We ran r2SCAN and HSE06 on Sr3CaCu2O6 (space group Cm) and found that its k²_max (thickness-shear mode) is 0.2 %, its maximum clamped-film piezoelectric constant e$_{31}$,f is 0.24 C/m² and its (e$_{31}$,f²/ε)_max is 0.51 GPa.
When AlSb (space group F-43m) is calculated with r2SCAN+rVV10 and r2SCAN, the k²_max (thickness-shear mode) is 0.2 %, the maximum clamped-film piezoelectric constant e$_{31}$,f is 0.09 C/m² and the (e$_{31}$,f²/ε)_max is 0.1 GPa.
When kilchoanite (Ca$_3$Si$_2$O$_7$) is calculated with r2SCAN, the k²_max (thickness-shear mode) is 3.0 %, the maximum clamped-film piezoelectric constant e$_{31}$,f is 0.37 C/m² and the (e$_{31}$,f²/ε)_max is 1.7 GPa.
When orthorhombic CaZn$_2$Si$_2$O$_7$·H$_2$O (space group Aea2, no. 41) is calculated with r2SCAN, the k²_max (thickness-shear mode) is 7.0 %, the maximum clamped-film piezoelectric constant e$_{31}$,f is 0.63 C/m² and the (e$_{31}$,f²/ε)_max is 5.8 GPa.